DFT results

Crystal & System & Method & Remark & Conduction band minimum below the vacuum level [eV] \\
\hline
Al$_{4}$Te$_{2}$SeS & ultrathin sheet & DFT-PBEsol & - & 4.00 \\
PbMgO$_{2}$ & ultrathin sheet, +2% in-plane biaxial strain & DFT-PBEsol & doubtful & 2.56 \\
Pb$_{2}$Sn$_{2}$S$_{3}$Te & ultrathin sheet & DFT (LDA) & doubtful & 3.20 \\
Sn$_{2}$SeS$_{3}$ & ultrathin sheet, +1.5% in-plane biaxial strain & HSE06@PBE & - & 5.15 \\
ZnSn$_{3}$O$_{4}$ & ultrathin sheet & DFT-PBEsol & doubtful & 2.84 \\
Sc2BiSbSe4Te2 & sheet, +2% biaxial strain in its plane & WC & doubtful & 3.41 \\
O$_{3}$I & ultrathin sheet & DFT-r2SCAN & - & 6.15 \\
NaSbSeTe & ultrathin sheet, -2.4% uniaxial strain along the shortest lattice vector & HSEsol & - & 4.40 \\
GeBi$_{2}$Te$_{4}$ & ultrathin sheet & DFT-PBEsol & doubtful & 4.26 \\
PbI$_{2}$ & ultrathin sheet & DFT-r2SCAN & - & 3.77 \\
GeBiSbTe4 & sheet, +3% uniaxial strain along a shortest lattice vector & DFT-PBEsol & doubtful & 4.46 \\
ZrHf$_{2}$S$_{5}$Se & ultrathin sheet & DFT-PBE & - & 5.13 \\
BiSbSe3 & sheet, +1.2% biaxial strain in its plane & DFT-HSE06 & doubtful & 5.20 \\
CaI$_{2}$ & ultrathin sheet & vdW-DF-cx & - & 2.63 \\
Hf2ZrS4Se2 & sheet, +3.2% uniaxial strain along a shortest lattice vector, other dimensions held & DFT-PBE & - & 5.08 \\
HfSSe & sheet, +0.8% uniaxial strain along a shortest lattice vector & DFT-r2SCAN & doubtful & 4.91 \\
SbI$_{3}$ & ultrathin sheet, -1.6% in-plane biaxial strain & DFT-PBEsol & - & 3.83 \\
BiSbSTe2 & sheet, +0.5% biaxial strain in its plane & revPBE & - & 4.40 \\
Mo$_{2}$SeS$_{3}$ & ultrathin sheet, +1.6% uniaxial strain along the shortest lattice vector & DFT-PBE & - & 4.00 \\
Bi$_{2}$Te$_{2}$S & ultrathin sheet & PBE+D3 & doubtful & 4.24 \\
MoW$_{2}$S$_{3}$Se$_{3}$ & ultrathin sheet & vdW-DF & doubtful & 4.04 \\
Mo$_{4}$S$_{3}$O$_{5}$ & ultrathin sheet & DFT-PBEsol & doubtful & 4.36 \\
GeSb$_{2}$Se$_{2}$Te$_{2}$ & ultrathin sheet, uniaxial strain ε$_{yy}$ = -1%, y in-plane and ⊥ shortest lattice vector & HSE06@PBE & doubtful & 3.80 \\
BiPTa$_{2}$O$_{4}$S$_{4}$ & ultrathin sheet & DFT-PBEsol & doubtful & 4.01 \\